Calculated properties

We ran PBEsol+DMFT on a neutral V vacancy in Ta2VN3 in P-6m2 (24-atom cell) and found that its largest local d moment surviving at long times in the paramagnet is 0.431 Bohr magnetons and its maximum short-time (τ = 0) d-shell moment is 1.712 Bohr magnetons.